DFT results

MACE-MPA-0 (machine-learned potential) predicts that YCuO₃ (Pbcm, #57) has a lowest zone-centre optic mode frequency (negative when imaginary) of 76.64 cm-1.
DFT-PBEsol gives Y₃Pt₃Sn (Cmcm, #63) a lowest zone-centre optic mode frequency (negative when imaginary) of 36.92 cm-1.
PET-OMat-S (machine-learned potential) predicts that CuAg₅Sn₂ (Pm, #6) has a lowest zone-centre optic mode frequency (negative when imaginary) of 52.19 cm-1.
DFT-PBEsol predicts that La₂LuSn₂ (Immm, #71) has a lowest zone-centre optic mode frequency (negative when imaginary) of 59.15 cm-1.
DFT-PBEsol gives ZnYGaSe₂Te₂ (C2, #5) a lowest zone-centre optic mode frequency (negative when imaginary) of 40.17 cm-1.
DFT-r2SCAN gives Mn₂Rh₃Ge (P-3m1, #164) a lowest zone-centre optic mode frequency (negative when imaginary) of 149.6 cm-1.
DFT-HSE06 gives Ta2CoZn (P4/mmm) a lowest zone-centre optic mode frequency (negative when imaginary) of 98.63 cm-1.
SevenNet-l3i5 (machine-learned potential) gives ordered YAs₀.₅Sb₀.₅ (R-3m, #166) a lowest zone-centre optic mode frequency (negative when imaginary) of 103.9 cm-1.
MACE-MPA-0 (machine-learned potential) predicts that Co₂Ni₂GeSi (P4mm, #99) has a lowest zone-centre optic mode frequency (negative when imaginary) of 111.2 cm-1.
rVV10 predicts that C₂₀H₁₂N₄S₄ (C2/c, #15) (remark: doubtful: the cell isn't fully relaxed) has a lowest zone-centre optic mode frequency (negative when imaginary) of 23.28 cm-1.
rVV10 gives C₆H₂₂Br₄N₂Sn (P-1, #2) (at 1 GPa) a lowest zone-centre optic mode frequency (negative when imaginary) of 38.58 cm-1.
PET-OMAD-S (machine-learned potential) gives ZrNb₄ (C2/m, #12) a lowest zone-centre optic mode frequency (negative when imaginary) of 75.36 cm-1.
MACE-MPA-0 (machine-learned potential) gives La₂Fe₂Ag (Cmmm, #65) a lowest zone-centre optic mode frequency (negative when imaginary) of 55.05 cm-1.
DFT-PBEsol predicts that SnMgS₂ (I-42d, #122) has a lowest zone-centre optic mode frequency (negative when imaginary) of -52.88 cm-1.
DFT-PBEsol gives CrTiCl5 (Immm) a lowest zone-centre optic mode frequency (negative when imaginary) of -84.72 cm-1.
PET-OMat-S (machine-learned potential) gives Pt₈Ni (I4/mmm, #139) a lowest zone-centre optic mode frequency (negative when imaginary) of 82.06 cm-1.
SevenNet-l3i5 (machine-learned potential) gives LiCuSe (P6₃/mmc, #194) a lowest zone-centre optic mode frequency (negative when imaginary) of -44.88 cm-1.
SevenNet-0 (machine-learned potential) gives LaLu₂O₄ (Cmcm, #63) a lowest zone-centre optic mode frequency (negative when imaginary) of -45.42 cm-1.
DFT-HSE06 gives YIrFeB2 (I-4m2) a lowest zone-centre optic mode frequency (negative when imaginary) of 94.57 cm-1.
MACE-MPA-0 (machine-learned potential) gives Fe₂Mn₂Pd₃ (R3m, #160) (remark: not the ground state) a lowest zone-centre optic mode frequency (negative when imaginary) of 42.06 cm-1.
SevenNet-l3i5 (machine-learned potential) gives LaRuSi₂ (Cmcm, #63) a lowest zone-centre optic mode frequency (negative when imaginary) of 72.75 cm-1.
PET-OMAD-S (machine-learned potential) predicts that Zn4Pb3SiAs8 (C2) has a lowest zone-centre optic mode frequency (negative when imaginary) of 30.54 cm-1.
SevenNet-0 (machine-learned potential) gives SrCaRu₂O₆ (P4/mmm, #123) a lowest zone-centre optic mode frequency (negative when imaginary) of -214.0 cm-1.
PET-OMat-S (machine-learned potential) gives Ir₂Co₂RhAl₅ (C2/m, #12) a lowest zone-centre optic mode frequency (negative when imaginary) of 133.5 cm-1.
DFT (LDA) gives Y₃Cu₄Al₂ (C2/m, #12) a lowest zone-centre optic mode frequency (negative when imaginary) of 79.90 cm-1.
DFT-HSE06 predicts that C15 LuNi₂ has a lowest zone-centre optic mode frequency (negative when imaginary) of 106.6 cm-1.
MACE-MPA-0 (machine-learned potential) gives Ti5WMn4 (P4/mmm) a lowest zone-centre optic mode frequency (negative when imaginary) of 48.01 cm-1.
DFT-r2SCAN predicts that URuSb₂ (P4/nmm, #129) (remark: doubtful) has a lowest zone-centre optic mode frequency (negative when imaginary) of 67.92 cm-1.
DFT-PBEsol gives TiMnCo₄Si₂ (P4/nmm, #129) a lowest zone-centre optic mode frequency (negative when imaginary) of 118.9 cm-1.
DFT (LDA) predicts that RuCo₂NiGe₂ (P3m1, #156) has a lowest zone-centre optic mode frequency (negative when imaginary) of 108.4 cm-1.
DFT-PBEsol gives Ti₂GeAs₃ (P-4m2, #115) a lowest zone-centre optic mode frequency (negative when imaginary) of 91.40 cm-1.
PET-OMat-S (machine-learned potential) gives Y₂TiNb₃Ge₄ (C222, #21) a lowest zone-centre optic mode frequency (negative when imaginary) of 103.8 cm-1.